Calculated properties

Within r2SCAN on r2SCAN+rVV10 geometries, an unsupported slab model of β-Ga2O3(100) built from 6 cation layers of the C2/m crystal (indexed on a 12.2 × 3.0 × 5.8 Å cell, 2×1 cell, bare, doped with 2 N for O and 1 O vacancy per 35 Å² cell, dopants in the middle layers) (remark: not checked against measurements) is found to have a dissolution energy of N from NH3 with formation of H2O of 2.276 eV per N and an absolute change in vacuum-level offset upon doping of 1.27 eV. Within LDA on r2SCAN+rVV10 geometries, an isolated slab with 6 metal-atom layers built from bulk P21/c Hf0.5Zr0.5O2 in the (-111) orientation (Hf and Zr in alternate planes, bare, doped with 1 N for O and 1 F for O per 44 Å² cell, dopants in the middle layers) (remark: not checked against measurements) is found to have an E_sol(N), HF and NH3 consumed, H2O released of 1.597 eV per N and an absolute change in vacuum-level offset upon doping of 0.13 eV. Within r2SCAN+rVV10, an isolated ZnO(0001) slab of 7 cation planes built from the P6_3mc wurtzite phase (2×2 cell, with 2 × (OH⁻ added on the positive face and H⁺ added on the negative face), doped with 2 N for O and 1 O vacancy per 36 Å² cell, dopants in the outermost cation layer at the polarization's positive face) (remark: not checked against measurements) is found to have a dissolution energy of N from NH3 with formation of H2O of 1.196 eV per N. a vacuum-separated HfO2 (001) slab containing 6 cation planes and constructed from the antipolar orthorhombic structure (space group Pbca) (indexed on a 10.0 × 5.2 × 5.0 Å cell, bare, doped with 2 N for O and 1 O vacancy per 52 Å² cell, dopants in the second cation layer) was studied in r2SCAN on r2SCAN+rVV10 geometries (remark: not checked against measurements; includes a move of the O vacancy to the surface), where its dissolution energy of N from NH3 with formation of H2O equals 2.640 eV per N and its vacuum-level step change ΔΔE_vac (doped minus undoped, dopant side minus opposite side) equals -0.12 eV. an isolated slab of 7 cation layers cleaved from bulk α-Al2O3 (corundum, R-3c) along the (0001) plane (indexed on a 4.8 × 4.8 × 13.0 Å cell, 2×2 cell, bare, doped with 2 N for O and 1 O vacancy per 78 Å² cell, dopants in the outermost cation layer) was studied in PBEsol on r2SCAN+rVV10 geometries (remark: not checked against measurements), where its dissolution energy of N from NH3 with formation of H2O equals 3.866 eV per N and its vacuum-level step change ΔΔE_vac (doped minus undoped, dopant side minus opposite side) equals 0.58 eV.